Calculated properties

When a sheet of ScI3 is calculated with vdW-DF3-opt1, the electron affinity χ is 4.24 eV.

We ran HSE06 hybrid DFT on a two-dimensional (2D) nanosheet of UB$_{2}$O$_{6}$ and found that its electron affinity χ is 4.33 eV.

When the (110) surface of CaIrO3 (Cmcm) (12.1 Å film) is calculated with r2SCAN meta-GGA (remark: doubtful), the work function Φ is 4.91 eV.

When the (11-20) surface of Hf2S (P-3m1) (5.1 Å film) is calculated with HISS+SOC, the work function Φ is 3.49 eV.

When a sheet of MnNiSTe (R3m) (2 layers) is calculated with DFT-LDA, the magnetic moment per atom is 0.83 μB/atom.

When a SnPb$_{4}$S$_{5}$(100) slab (I4/m) (film thickness 4.6 Å) is calculated with r²SCAN+rVV10, the electron affinity χ is 4.09 eV.

We ran rVV10 on PtSSe (R-3m) and found that its volume is 21.1 Å³ per atom.

When a SnNiCoZr(110) slab (F-43m) (film thickness 8.8 Å) is calculated with r2SCAN meta-GGA, the near-Fermi-level density of states (DOS, window half-width ≈ 0.2 eV) is 0.736 states/eV per atom.

We ran PET-OMAD-S (machine-learned potential) on MgHf5N6 (C2/m) and found that its shear modulus (VRH average) is 166.5 GPa, its Young's modulus (Voigt–Reuss–Hill average) is 402.7 GPa, its VRH Poisson's ratio is 0.209, its longitudinal sound speed in the polycrystalline material is 6.057 km/s, its transverse acoustic velocity v$_{T}$ in polycrystalline form is 3.673 km/s and its Debye temperature from elastic constants is 539.8 K.

We ran DFT-LDA on the (110) surface of RuFeRhGa (F-43m) (8.4 Å film) and found that its work function Φ is 5.04 eV.

We ran DFT (PBEsol) on a neutral Li interstitial (Li$_\text{i}$) in CdBeGe$_{2}$As$_{4}$ (I-4) (pure-element reservoirs, 32-atom supercell) and found that its E$_{f}$ is -0.21 eV.

When a Cd substitutional on Ga (CdGa) in Ga$_{6}$PdPtBa$_{2}$ (R-3m) (site fraction 1/18) is calculated with DFT (PBEsol), the substitution energy is 0.35 eV.

When CoIr (P-3m1) is calculated with TM, the near-Fermi-level density of states (DOS, window half-width ≈ 0.2 eV) is 0.951 states/eV per atom, the average v$_{F}$ is 3.797 10⁵ m/s, the spin polarisation of the electronic states near the Fermi level is -1.17 % and the maximum local spin moment is 1.717 Bohr magnetons.

When a (001) film of TaV5W6 (about 13 Å thick ({110} on the underlying cubic axes)) is calculated with r2SCAN meta-GGA, the work function Φ is 4.88 eV.

We ran MEAM (force field) on a VTi$_{3}$(010) slab (Cmcm) (film thickness 8.4 Å) and found that its surface energy is 2.44 J/m^2.

We ran DFT (PBEsol) on an Au substitutional on Ag (AuAg) in TaAgS$_{3}$ (Cmcm) (site fraction 1/6) and found that its near-Fermi-level density of states (DOS, window half-width ≈ 0.4 eV) is 0.070 states/eV per atom.

We ran HSE06 hybrid DFT on the (010) surface of Zr2Ti3Ge4 (P21/c) (6.9 Å film) and found that its near-Fermi-level density of states (DOS, window half-width ≈ 0.2 eV) is 0.562 states/eV per atom.

When an Ag substitutional on Ta (AgTa) (3-fold site) in epsilon-TaN (P-62m) (site fraction 1/18) is calculated with HSE06 hybrid DFT, the near-Fermi-level density of states (DOS, window half-width ≈ 0.4 eV) is 0.156 states/eV per atom.

We ran HISS on an AlGaS$_{2}$Se(010) slab (Cm) (film thickness 5.6 Å) (remark: doubtful: the cells may differ in a second way, such as a distortion that only some of them made, so their differences needn't come from the stated change) and found that its calculated band-gap energy is 3.61 eV.

We ran DFT (PBEsol) on a PtZnLa$_{2}$O$_{6}$(11-20) slab (R-3) (film thickness 11.4 Å) and found that its surface energy is 1.23 J/m^2.

We ran r2SCAN meta-GGA on a (100)-oriented slab of Ni$_{2}$Co$_{3}$Fe$_{2}$ (~8 Å thick, indexed on the ordered crystal's axes, outermost Fe replaced by Mn) and found that its magnetic moment per atom is 2.00 μB/atom.

When a Cd substitutional on In (CdIn) (site 3 of 3) in GaIn$_{3}$Se$_{4}$ (P-1) (site fraction 1/12) is calculated with DFT-LDA (remark: doubtful), the cell spin magnetic moment is 0.000 Bohr magnetons and the maximum local spin moment is 0.000 Bohr magnetons.

When the (110) surface of SrInP (P4/nmm) (9.1 Å film) is calculated with DFT (PBEsol) (remark: doubtful), the near-Fermi-level density of states (DOS, window half-width ≈ 0.2 eV) is 0.233 states/eV per atom.

When Ag2MnF6 (C2/m) is calculated with r2SCAN meta-GGA, the maximum local spin moment is 2.652 Bohr magnetons.